Q: What does r²SCAN+rVV10 give for cubic Be<sub>2</sub>CuPt [Fm-3m]?
A: The shear modulus μ is 68 GPa and the Young's modulus is 183 GPa.